SG4 run on Ba2CuAgF12 [C2/m] finished: E_f = -2.04 eV/atom
r2SCAN+rVV10 run on TiNi4Al5 [P4/mmm] (remark: doubtful: it includes the strain energy of another functional's geometry) finished: E_f = -0.63 eV/atom
SevenNet-0 (machine-learned potential) run on Mn2Ga2Si [P-3m1] finished: E_f = -0.25 eV/atom
DFT (PBEsol) run on Cs2Pb2I3Br3 [Pmc21] finished: E_f = -1.31 eV/atom